Computed values

| compound | space group | method | result |
|---|---|---|---|
| Zr2RuRh | P4/mmm | r2SCAN | mean Bader basin volume (Zr) 13.3 Å³; mean Bader basin volume (Ru) 21.9 Å³; mean Bader basin volume (Rh) 21.4 Å³ |
| La2CoPtGe4 | Amm2 | r2SCAN | mean Bader basin volume (La) 21.8 Å³; mean Bader basin volume (Co) 14.6 Å³; mean Bader basin volume (Pt) 23.0 Å³; mean Bader basin volume (Ge) 20.2 Å³ |
| BiZn2IrO8 | Cmmm | r2SCAN | mean Bader basin volume (Bi) 13.3 Å³; mean Bader basin volume (Zn) 8.6 Å³; mean Bader basin volume (Ir) 10.2 Å³; mean Bader basin volume (O) 12.2 Å³ |
| Mn2CrO5 | P2/c | r2SCAN+U | mean Bader basin volume (Mn) 7.4 Å³; mean Bader basin volume (Cr) 7.7 Å³; mean Bader basin volume (O) 11.5 Å³ |
| Hf6Zr2N | Fm-3m | r2SCAN | mean Bader basin volume (Hf) 21.3 Å³; mean Bader basin volume (Zr) 21.3 Å³; mean Bader basin volume (N) 12.2 Å³ |
| Rb2YInCl6 | P21/c | r2SCAN+rVV10 | mean Bader basin volume (Rb) 28.4 Å³; mean Bader basin volume (Y) 13.9 Å³; mean Bader basin volume (In) 30.2 Å³; mean Bader basin volume (Cl) 35.9 Å³ |
| CaYPtAu | Amm2 | r2SCAN | mean Bader basin volume (Ca) 13.4 Å³; mean Bader basin volume (Y) 16.2 Å³; mean Bader basin volume (Pt) 32.1 Å³; mean Bader basin volume (Au) 31.4 Å³ |
| SmEr3S6 | P21/m | r2SCAN | mean Bader basin volume (Sm) 17.6 Å³; mean Bader basin volume (Er) 14.8 Å³; mean Bader basin volume (S) 27.9 Å³ |
| Y3Zn2Ge4 | C2/m | r2SCAN | mean Bader basin volume (Y) 16.5 Å³; mean Bader basin volume (Zn) 16.1 Å³; mean Bader basin volume (Ge) 25.2 Å³ |
| Ba2InIrO6 | Fm-3m | r2SCAN | mean Bader basin volume (Ba) 21.6 Å³; mean Bader basin volume (In) 10.7 Å³; mean Bader basin volume (Ir) 11.0 Å³; mean Bader basin volume (O) 12.4 Å³ |
| Cu6GeNbS8 | P63mc | r2SCAN | mean Bader basin volume (Cu) 13.6 Å³; mean Bader basin volume (Ge) 13.6 Å³; mean Bader basin volume (Nb) 12.5 Å³; mean Bader basin volume (S) 24.4 Å³ |
| Sr2Mg6Au3 | P-62m | r2SCAN | mean Bader basin volume (Sr) 21.1 Å³; mean Bader basin volume (Mg) 14.1 Å³; mean Bader basin volume (Au) 49.8 Å³ |
| K2NaAlP2 | Ibam | r2SCAN+rVV10 | mean Bader basin volume (K) 23.1 Å³; mean Bader basin volume (Na) 9.5 Å³; mean Bader basin volume (Al) 6.8 Å³; mean Bader basin volume (P) 43.0 Å³ |
| TiZn13 | C2/m | r2SCAN | mean Bader basin volume (Ti) 10.4 Å³; mean Bader basin volume (Zn) 15.4 Å³ |
| Ba2Pb | Pnma | r2SCAN | mean Bader basin volume (Ba) 35.2 Å³; mean Bader basin volume (Pb) 65.5 Å³ |
| Y3HfGa12 | P4/mmm | r2SCAN | mean Bader basin volume (Y) 15.0 Å³; mean Bader basin volume (Hf) 15.4 Å³; mean Bader basin volume (Ga) 19.7 Å³ |